diamond cubic Si (space group Fd-3m), Au on Si's site, charge +1, spin 1, about Cs symmetry, nucleus: Si with 4 Si at 2.35 to 2.36 Å, 5.91 Å from the atom with the most spin, mean of 3 alike by r2SCAN on HSE06 geometries (remark: the ground state is unsure; the isotropic part lacks core polarization) → isotropic ²⁹Si hyperfine coupling a -9.84 MHz, axial ²⁹Si hyperfine coupling b (A∥ = a + 2b) -2.30 MHz
4H-SiC, P_{C}–V_{C} complex, 4H polytype, charge +2, spin 1/2, on the quasi-cubic site of C and the quasi-cubic site of C, about C1 symmetry, nucleus: Si with 3 C at 1.84 to 1.88 Å, 3.23 Å from the atom with the most spin by DD-PBE0 on HSE06 geometries (remark: the isotropic part lacks core polarization) → isotropic ²⁹Si hyperfine coupling a -87.5 MHz, axial ²⁹Si hyperfine coupling b (A∥ = a + 2b) -19.7 MHz
α-quartz SiO2 (space group P3221), Ge on Si's site next to Ge on Si's site, charge -1, spin 1/2, about C1 symmetry, nucleus: Si with 4 O at 1.58 to 1.63 Å, 3.2 Å from the atom with the most spin by PBEsol on HSE06 geometries (remark: this charge is never the stable one; the isotropic part lacks core polarization) → isotropic ²⁹Si hyperfine coupling a -25.0 MHz, axial ²⁹Si hyperfine coupling b (A∥ = a + 2b) -1.06 MHz
β-Si₃N₄, point defect Ta_{Si}, charge 0, spin 1/2, about Cs symmetry, nucleus: Si with 4 N at 1.69 to 1.77 Å, 2.97 Å from the atom with the most spin by PBEsol on HSE06 geometries (remark: the isotropic part lacks core polarization) → isotropic ²⁹Si hyperfine coupling a -48.4 MHz, axial ²⁹Si hyperfine coupling b (A∥ = a + 2b) -1.16 MHz
Si2N2O (space group Cmc21), vacancy of N next to interstitial H, charge -1, spin 1/2, about C1 symmetry, nucleus: Si with 1 O at 1.63 Å and 3 N at 1.72 to 1.73 Å, 3.13 Å from the atom with the most spin by DD-PBE0 on HSE06 geometries (remark: this charge is never the stable one; the isotropic part lacks core polarization) → isotropic ²⁹Si hyperfine coupling a -46.3 MHz, axial ²⁹Si hyperfine coupling b (A∥ = a + 2b) -2.89 MHz